MgCd₃Zn₂Se₆ [P3m1], neutral Zn_Cd (site 1 of 3), 48-atom cell by MN15 => theoretical largest energy gap near the Fermi level 2.963 eV, theoretical energy gap between occupied and unoccupied states 2.963 eV
Cu₂SnBi [P3̄m1] by MACE-MPA-0 (machine-learned potential) (remark: without LO-TO splitting) => maximum zone-center phonon frequency (no LO-TO splitting) 185 1/cm